Calculated properties

CsTcF6 (R-3m), -3% biaxial strain in the (0001) plane
functional: r2SCAN meta-GGA
unit-cell edge length a: 5.468 Å
c-axis length: 16.15 Å
density ρ: 4.108 g/cm³
⟨dNN⟩: 2.037 Å
shortest F–neighbor distance in the first coordination shell: 1.876 Å
distance from F to its farthest first-shell neighbor: 1.876 Å

Ni₃CoMgO₈ (R3̄m), biaxially strained by -1.5% in the (112̄0) plane
functional: r2SCAN meta-GGA
unit-cell edge length a: 5.518 Å
c-axis length: 14.31 Å
density ρ: 5.058 g/cm³
⟨dNN⟩: 1.884 Å
shortest Mg–neighbor distance in the first coordination shell: 2.083 Å
distance from Mg to its farthest first-shell neighbor: 2.108 Å